IrPtNi2Si4 [Pm] was studied in MACE-MPA-0 (machine-learned potential), where its Voigt–Reuss–Hill shear modulus equals 81.36 GPa, its E_Hill equals 211.6 GPa and its ν (Hill average) equals 0.300.
Experimentally, GeO2 (amorphous) has a Young's modulus of 43 GPa. Experimentally, GeO2 (amorphous, vitreous) has a shear modulus of 18.9 GPa (77 K). alpha-cristobalite GeO2 was studied in DFT (r2SCAN), where its Voigt–Reuss–Hill shear modulus equals 25.77 GPa, its E_Hill equals 54.51 GPa, its single-crystal elastic constant C11 equals 48.92 GPa, its single-crystal elastic constant C12 equals 2.56 GPa, its single-crystal elastic constant C13 equals 9.67 GPa and its single-crystal elastic constant C33 equals 43.18 GPa.
Within MACE-MPA-0 (machine-learned potential), Sc2InGaO6 [P-3m1] is found to have a Voigt–Reuss–Hill shear modulus of 41.90 GPa, an E_Hill of 114.8 GPa, a single-crystal elastic constant C11 of 221.8 GPa, a single-crystal elastic constant C12 of 182.9 GPa, a single-crystal elastic constant C13 of 76.34 GPa and a single-crystal elastic constant C33 of 231.9 GPa.
Al2AsSb [Cm] was studied in DFT (PBE), where its Voigt–Reuss–Hill shear modulus equals 33.19 GPa and its E_Hill equals 83.17 GPa.
Within SevenNet-0 (machine-learned potential), NaLiTaNbO6 [R3] is found to have a Voigt–Reuss–Hill shear modulus of 49.65 GPa, an E_Hill of 126.3 GPa, a single-crystal elastic constant C11 of 163.5 GPa, a single-crystal elastic constant C12 of 45.95 GPa, a single-crystal elastic constant C13 of 56.68 GPa and a single-crystal elastic constant C33 of 186.3 GPa.
Within DFT (LDA), zinc-blende GeC is found to have a Voigt–Reuss–Hill shear modulus of 168.8 GPa, an E_Hill of 394.1 GPa, a mixing enthalpy (reference states: Ge and C, both in space group Fd-3m) of 376.1 meV per atom, a ν (Hill average) of 0.167, a polycrystalline longitudinal elastic wave velocity vl of 8.291 km/s and a polycrystalline shear wave velocity of 5.241 km/s.
YSc2N3 [I4/mmm] was studied in PET-OMAD-S+D3(BJ) (machine-learned potential), where its Voigt–Reuss–Hill shear modulus equals 153.6 GPa, its E_Hill equals 363.9 GPa, its single-crystal elastic constant C11 equals 395.5 GPa, its single-crystal elastic constant C12 equals 105.8 GPa, its single-crystal elastic constant C13 equals 77.98 GPa and its single-crystal elastic constant C33 equals 417.6 GPa.
Within PET-OMat-S (machine-learned potential), Cd2Zn8TeS5Se4 [Pm] is found to have a Voigt–Reuss–Hill shear modulus of 24.91 GPa, an E_Hill of 65.08 GPa, a Γ-point frequency of the computational cell's topmost phonon branch of 316.4 cm-1, an alloy formation enthalpy from the Cm parent compounds CdZn4S3Se2 and CdZn4Te3Se2 of 1.646 meV per atom, a ν (Hill average) of 0.306 and a polycrystalline longitudinal elastic wave velocity vl of 4.333 km/s.
BiSbSe2Te [P2/m] was studied in SevenNet-0+D3(BJ) (machine-learned potential), where its Voigt–Reuss–Hill shear modulus equals 14.21 GPa, its E_Hill equals 38.49 GPa and its ν (Hill average) equals 0.355.
Hg2SSe [P3m1] was studied in PET-OMAD-S (machine-learned potential), where its Voigt–Reuss–Hill shear modulus equals 13.74 GPa, its E_Hill equals 37.98 GPa, its single-crystal elastic constant C11 equals 71.96 GPa, its single-crystal elastic constant C12 equals 47.31 GPa, its single-crystal elastic constant C13 equals 39.34 GPa and its single-crystal elastic constant C33 equals 85.45 GPa.
Within PBE+D3(BJ), W3S4Se2 [Cm] is found to have a Voigt–Reuss–Hill shear modulus of 46.68 GPa, an E_Hill of 112.0 GPa and a ν (Hill average) of 0.200.
In experiments on Cu0.5Ti0.5 (alloy, amorphous), the Debye temperature is 326 K (calorimetric, melt-spun ribbon, from low-temperature T^3 term, pulse calorimetry). In experiments on TiCu (amorphous), the Young's modulus is 96.7 GPa (293 K) and the Poisson's ratio is 0.36 (293 K). TiCu [Pnma] was studied in PET-OMAD-S (machine-learned potential), where its Voigt–Reuss–Hill shear modulus equals 46.60 GPa, its E_Hill equals 124.8 GPa, its ν (Hill average) equals 0.340, its polycrystalline longitudinal elastic wave velocity vl equals 5.348 km/s, its polycrystalline shear wave velocity equals 2.636 km/s and its Debye temperature ΘD from the average sound velocity equals 367.4 K.
ScInAlGaO6 [R3] was studied in MACE-MPA-0 (machine-learned potential), where its Voigt–Reuss–Hill shear modulus equals 81.44 GPa, its E_Hill equals 210.1 GPa, its single-crystal elastic constant C11 equals 322.4 GPa, its single-crystal elastic constant C12 equals 150.1 GPa, its single-crystal elastic constant C13 equals 91.23 GPa and its single-crystal elastic constant C33 equals 231.5 GPa.
Fe5Co4Ni [Cmmm] was studied in MEAM (force field), where its Voigt–Reuss–Hill shear modulus equals 70.86 GPa, its E_Hill equals 190.9 GPa and its ν (Hill average) equals 0.347.
Within MACE-MPA-0 (machine-learned potential), Sc2AlGaO6 [R3] is found to have a Voigt–Reuss–Hill shear modulus of 87.39 GPa, an E_Hill of 224.7 GPa, a Γ-point frequency of the computational cell's topmost phonon branch of 654.8 cm-1, an alloy formation enthalpy from the R3c parent compounds ScAlO3 and ScGaO3 of 4.036 meV per atom, a ν (Hill average) of 0.286 and a polycrystalline longitudinal elastic wave velocity vl of 8.075 km/s.
Within MACE-MPA-0 (machine-learned potential), Fe4Ni [I4/m] is found to have a Voigt–Reuss–Hill shear modulus of 75.91 GPa, an E_Hill of 200.1 GPa, a single-crystal elastic constant C11 of 284.6 GPa, a single-crystal elastic constant C12 of 104.1 GPa, a single-crystal elastic constant C13 of 160.7 GPa and a single-crystal elastic constant C33 of 231.4 GPa.
In2GaAlSb4 [Cm] was studied in PET-OMAD-S+D3(BJ) (machine-learned potential), where its Voigt–Reuss–Hill shear modulus equals 22.49 GPa, its E_Hill equals 58.65 GPa, its ν (Hill average) equals 0.304, its HV (empirical estimate) equals 3.395 GPa, its polycrystalline longitudinal elastic wave velocity vl equals 3.797 km/s and its polycrystalline shear wave velocity equals 2.014 km/s.
Within PET-OMAD-S (machine-learned potential), In2Ga2As3N [Fmm2] is found to have a Voigt–Reuss–Hill shear modulus of 35.65 GPa, an E_Hill of 92.00 GPa, a Γ-point frequency of the computational cell's topmost phonon branch of 488.7 cm-1 and an alloy formation enthalpy from the P-4m2 parent compounds InGaAs2 and InGaN2 of 83.36 meV per atom.
Within DFT (LDA), spinel ZnIn2O4 [Fd-3m] is found to have a Voigt–Reuss–Hill shear modulus of 64.17 GPa, an E_Hill of 170.4 GPa, a single-crystal elastic constant C11 of 233.2 GPa, a single-crystal elastic constant C12 of 130.7 GPa, a single-crystal elastic constant C44 of 74.58 GPa and a ν (Hill average) of 0.328.
In the lab, MgSiO3 (enstatite, orthorhombic pyroxene) shows a shear modulus of 75.7 GPa (298 K, isotropic average). In the lab, MgSiO3 (phase not stated) shows a Young's modulus of 90 GPa (ceramic). MgSiO3 [R3c] was studied in MACE-MPA-0 (machine-learned potential), where its Voigt–Reuss–Hill shear modulus equals 133.8 GPa, its E_Hill equals 332.7 GPa, its single-crystal elastic constant C11 equals 447.0 GPa, its single-crystal elastic constant C12 equals 151.6 GPa, its single-crystal elastic constant C13 equals 99.78 GPa and its single-crystal elastic constant C33 equals 367.6 GPa.
Mg2CdO3 [P2_1/m] was studied in DFT (PBEsol), where its Voigt–Reuss–Hill shear modulus equals 82.92 GPa, its E_Hill equals 209.9 GPa, its ν (Hill average) equals 0.266, its polycrystalline longitudinal elastic wave velocity vl equals 6.904 km/s, its polycrystalline shear wave velocity equals 3.898 km/s and its Debye temperature ΘD from the average sound velocity equals 587.6 K.
Within DFT (PBE), Pb6SeS5 [C2/m] is found to have a Voigt–Reuss–Hill shear modulus of 29.42 GPa, an E_Hill of 74.18 GPa, a ν (Hill average) of 0.261, a polycrystalline longitudinal elastic wave velocity vl of 3.496 km/s and a polycrystalline shear wave velocity of 1.990 km/s.
Within SevenNet-0 (machine-learned potential), cubic antiperovskite Ca3SnO is found to have a Voigt–Reuss–Hill shear modulus of 30.52 GPa, an E_Hill of 76.93 GPa, a single-crystal elastic constant C11 of 87.42 GPa, a single-crystal elastic constant C12 of 36.52 GPa, a single-crystal elastic constant C44 of 34.47 GPa and a ν (Hill average) of 0.260.
Ga2PAs [C2] was studied in DFT (r2SCAN), where its Voigt–Reuss–Hill shear modulus equals 52.62 GPa, its E_Hill equals 129.4 GPa, its ν (Hill average) equals 0.230, its polycrystalline longitudinal elastic wave velocity vl equals 5.622 km/s, its polycrystalline shear wave velocity equals 3.329 km/s and its Debye temperature ΘD from the average sound velocity equals 395.1 K.
Within SevenNet-0 (machine-learned potential), Hf2Zr2Si3GeO16 [P-4m2] is found to have a Voigt–Reuss–Hill shear modulus of 89.62 GPa, an E_Hill of 234.4 GPa, a Γ-point frequency of the computational cell's topmost phonon branch of 998.8 cm-1 and an alloy formation enthalpy from the I-4m2 parent compounds HfZrSi2O8 and HfZrGe2O8 of 4.490 meV per atom.
Within Stillinger-Weber (force field), CdHg5Se3S3 [Pm] is found to have a Voigt–Reuss–Hill shear modulus of 23.38 GPa, an E_Hill of 61.94 GPa, a Γ-point frequency of the computational cell's topmost phonon branch of 345.8 cm-1 and an alloy formation enthalpy from the Pm parent compounds CdHg5S6 and CdHg5Se6 of 3.824 meV per atom.
Hf2ZrSnS8 [C2/m] was studied in PET-MAD-S 1.6 (machine-learned potential), where its Voigt–Reuss–Hill shear modulus equals 28.13 GPa, its E_Hill equals 69.89 GPa, its Γ-point frequency of the computational cell's topmost phonon branch equals 329.6 cm-1 and its alloy formation enthalpy from the Imma parent compounds HfSnS4 and HfZrS4 equals 5.032 meV per atom.
Within DFT (PBE), In2PN [P-4m2] is found to have a Voigt–Reuss–Hill shear modulus of 35.81 GPa, an E_Hill of 93.73 GPa, an alloy formation enthalpy from the F-43m parent compounds InP and InN of 142.0 meV per atom, a ν (Hill average) of 0.309, a polycrystalline longitudinal elastic wave velocity vl of 4.863 km/s and a polycrystalline shear wave velocity of 2.559 km/s.
Within MACE-MPA-0 (machine-learned potential), cubic perovskite BaNbO3 [Pm-3m] is found to have a Voigt–Reuss–Hill shear modulus of 71.47 GPa, an E_Hill of 186.0 GPa, a single-crystal elastic constant C11 of 287.0 GPa, a single-crystal elastic constant C12 of 90.88 GPa, a single-crystal elastic constant C44 of 57.71 GPa and a ν (Hill average) of 0.302.
GeSi5 [C2/m] was studied in GFN1-xTB (tight binding), where its Voigt–Reuss–Hill shear modulus equals 44.27 GPa, its E_Hill equals 112.7 GPa, its ν (Hill average) equals 0.273, its HV (empirical estimate) equals 6.684 GPa, its polycrystalline longitudinal elastic wave velocity vl equals 7.329 km/s and its polycrystalline shear wave velocity equals 4.096 km/s.
HfZr5N8 [R-3m] was studied in PET-MAD-S 1.6 (machine-learned potential), where its Voigt–Reuss–Hill shear modulus equals 98.28 GPa, its E_Hill equals 256.6 GPa, its Γ-point frequency of the computational cell's topmost phonon branch equals 805.0 cm-1, its alloy formation enthalpy from the Fd-3m parent compounds Hf3N4 and Zr3N4 equals -3.773 meV per atom, its ν (Hill average) equals 0.305 and its polycrystalline longitudinal elastic wave velocity vl equals 7.299 km/s.
Within SevenNet-0 (machine-learned potential), Ba2HfZrSO5 [Imma] is found to have a Voigt–Reuss–Hill shear modulus of 73.05 GPa, an E_Hill of 186.7 GPa, a Γ-point frequency of the computational cell's topmost phonon branch of 719.7 cm-1, an alloy formation enthalpy from the P4/mmm parent compounds Ba2HfZrO6 and Ba2HfZrS6 of 42.05 meV per atom, a ν (Hill average) of 0.278 and a polycrystalline longitudinal elastic wave velocity vl of 6.044 km/s.